Computed values

(10-10)-oriented GaZn$_2$Y surface in P6$_3$/mmc, slab thickness = 11.1 Å by r2SCAN => avg. NN distance r$_{NN}$ 2.676 Å, film thickness measured between the outermost atomic centers 9.849 Å, smallest interatomic separation 2.526 Å
(010)-oriented TlCsF$_2$ surface in C2/m, slab thickness = 8.3 Å by HSE06 => avg. NN distance r$_{NN}$ 2.507 Å, film thickness measured between the outermost atomic centers 5.704 Å, smallest interatomic separation 2.306 Å
Sr3Mg2Al4 in C2/m, (110) surface, 8.8 Å film by PBEsol => avg. NN distance r$_{NN}$ 2.902 Å, film thickness measured between the outermost atomic centers 7.155 Å, smallest interatomic separation 2.590 Å
(10-10)-oriented AlIrLa surface in P-62m, slab thickness = 6.1 Å by r2SCAN => avg. NN distance r$_{NN}$ 2.724 Å, film thickness measured between the outermost atomic centers 5.017 Å, smallest interatomic separation 2.563 Å
ZrRhAs in P-62m, (10-10) surface, 22.9 Å film by PBEsol (remark: doubtful: the cell's symmetry or starting geometry may have kept it from a lower structure) => avg. NN distance r$_{NN}$ 2.571 Å, film thickness measured between the outermost atomic centers 21.54 Å, smallest interatomic separation 2.471 Å
(010)-oriented Al$_4$InAs$_3$Sb$_2$ surface in Imm2, slab thickness = 8.4 Å by HSE06 => avg. NN distance r$_{NN}$ 2.527 Å, film thickness measured between the outermost atomic centers 7.128 Å, smallest interatomic separation 2.422 Å
Li2CaAg2P2 in R-3m, (10-11) surface, 10.9 Å film by r2SCAN => avg. NN distance r$_{NN}$ 2.548 Å, film thickness measured between the outermost atomic centers 10.07 Å, smallest interatomic separation 2.425 Å
PbGe$_2$Br$_6$ in C2/m, two-dimensional crystal, 2L by r2SCAN+rVV10 => avg. NN distance r$_{NN}$ 2.824 Å, vertical height h between the lowest and highest atoms 9.924 Å, mean spacing of neighbouring layers 6.413 Å
(10-10)-oriented In$_2$Mg$_3$Ca$_3$ surface in P-62m, slab thickness = 13.9 Å by r2SCAN => avg. NN distance r$_{NN}$ 3.154 Å, film thickness measured between the outermost atomic centers 12.61 Å, smallest interatomic separation 3.056 Å
(001)-oriented Nb$_2$Ta$_2$Ti$_2$C$_3$ surface in C2/m, slab thickness = 7.2 Å by PBEsol => avg. NN distance r$_{NN}$ 2.112 Å, film thickness measured between the outermost atomic centers 4.935 Å, smallest interatomic separation 2.084 Å
BaSr2In3, (101) film, about 8 Å thick ({310} on the underlying cubic axes), with Tl for the outermost In by PBEsol => avg. NN distance r$_{NN}$ 3.374 Å, vertical height h between the lowest and highest atoms 6.045 Å, separation between a replacement atom and the closest atom in the rest of the thin film 3.166 Å
V2Sn in I4/mmm, (101) surface, 15.2 Å film by r2SCAN => avg. NN distance r$_{NN}$ 2.575 Å, film thickness measured between the outermost atomic centers 13.65 Å, smallest interatomic separation 2.398 Å
(110)-oriented ZnAuYLa surface in P4mm, slab thickness = 7.7 Å by r2SCAN => avg. NN distance r$_{NN}$ 3.028 Å, film thickness measured between the outermost atomic centers 5.198 Å, smallest interatomic separation 2.911 Å
RhFeSe$_2$ in P-4m2, two-dimensional crystal, 3L by r2SCAN+D3(BJ) => avg. NN distance r$_{NN}$ 2.358 Å, vertical height h between the lowest and highest atoms 13.48 Å, mean spacing of neighbouring layers 5.338 Å
ZnTi$_2$Zr$_3$, (110) surface slab, about 9 Å thick, with hafnium in place of the outermost titanium by PBEsol => avg. NN distance r$_{NN}$ 2.893 Å, vertical height h between the lowest and highest atoms 6.517 Å, separation between a replacement atom and the closest atom in the rest of the thin film 2.915 Å
Sr2Cu in Pnma, (010) surface, 6.4 Å film by r2SCAN => avg. NN distance r$_{NN}$ 2.889 Å, film thickness measured between the outermost atomic centers 4.425 Å, smallest interatomic separation 2.411 Å
(10-10)-oriented CdO surface in P6$_3$/mmc, slab thickness = 10.0 Å by HSE06 => avg. NN distance r$_{NN}$ 2.188 Å, film thickness measured between the outermost atomic centers 7.686 Å, smallest interatomic separation 2.166 Å
RhCo4 in I4/mmm, (110) surface, 5.4 Å film by PBEsol => avg. NN distance r$_{NN}$ 2.412 Å, film thickness measured between the outermost atomic centers 3.761 Å, smallest interatomic separation 2.352 Å
FeCo4 in P-3m1, (0001) surface, 20.2 Å film by PBEsol => avg. NN distance r$_{NN}$ 2.423 Å, film thickness measured between the outermost atomic centers 18.04 Å, smallest interatomic separation 2.391 Å
(11-20)-oriented RhLa$_2$As$_2$ surface in P6$_3$/mmc, slab thickness = 6.4 Å by r2SCAN => avg. NN distance r$_{NN}$ 2.752 Å, film thickness measured between the outermost atomic centers 4.352 Å, smallest interatomic separation 2.337 Å
(001)-oriented Zr$_2$BN surface in Cmcm, slab thickness = 9.5 Å by r2SCAN => avg. NN distance r$_{NN}$ 2.088 Å, film thickness measured between the outermost atomic centers 8.153 Å, smallest interatomic separation 1.753 Å
Sc2InS, (11-20) film, about 9 Å thick (on the ordered crystal's own axes), with O for the outermost S by PBEsol => avg. NN distance r$_{NN}$ 2.428 Å, vertical height h between the lowest and highest atoms 6.766 Å, separation between a replacement atom and the closest atom in the rest of the thin film 2.072 Å
tetrataenite (FeNi), (110) surface, slab thickness = 8.7 Å by PBEsol => avg. NN distance r$_{NN}$ 2.449 Å, film thickness measured between the outermost atomic centers 7.014 Å, smallest interatomic separation 2.430 Å
(010)-oriented Ni$_4$PtCo$_2$ surface in Imm2, slab thickness = 3.5 Å by PBEsol => avg. NN distance r$_{NN}$ 2.378 Å, film thickness measured between the outermost atomic centers 1.864 Å, smallest interatomic separation 2.343 Å
Pt$_3$Fe$_2$V, (110) surface slab, ~8 Å thick ({110} of the parent tetragonal lattice), outermost Fe replaced by Co by PBEsol (remark: doubtful) => avg. NN distance r$_{NN}$ 2.563 Å, vertical height h between the lowest and highest atoms 5.673 Å, separation between a replacement atom and the closest atom in the rest of the thin film 2.511 Å
RhO2 in Pa-3, (110) surface, 10.2 Å film by r2SCAN => avg. NN distance r$_{NN}$ 1.934 Å, film thickness measured between the outermost atomic centers 9.942 Å, smallest interatomic separation 1.877 Å
(110)-oriented W$_3$VTa$_2$ surface in P4/mmm, slab thickness = 4.5 Å by r2SCAN => avg. NN distance r$_{NN}$ 2.570 Å, film thickness measured between the outermost atomic centers 2.216 Å, smallest interatomic separation 2.467 Å
(010)-oriented Al$_2$InNAs$_2$ surface in Cm, slab thickness = 5.6 Å by r2SCAN => avg. NN distance r$_{NN}$ 2.107 Å, film thickness measured between the outermost atomic centers 4.667 Å, smallest interatomic separation 1.794 Å
V3Mn2Co in P4/mmm, (110) surface, 4.0 Å film by PBEsol => avg. NN distance r$_{NN}$ 2.280 Å, film thickness measured between the outermost atomic centers 1.963 Å, smallest interatomic separation 2.267 Å
(100)-oriented Sn$_2$IrRhBa surface in P4/nmm, slab thickness = 6.9 Å by r2SCAN => avg. NN distance r$_{NN}$ 2.753 Å, film thickness measured between the outermost atomic centers 4.856 Å, smallest interatomic separation 2.536 Å
(100)-oriented CoPrGe$_3$ surface in I4mm, slab thickness = 6.4 Å by PBEsol => avg. NN distance r$_{NN}$ 2.441 Å, film thickness measured between the outermost atomic centers 4.421 Å, smallest interatomic separation 2.233 Å
(100)-oriented RhIrW$_2$ surface in I4/mmm, slab thickness = 7.7 Å by r2SCAN => avg. NN distance r$_{NN}$ 2.645 Å, film thickness measured between the outermost atomic centers 5.758 Å, smallest interatomic separation 2.625 Å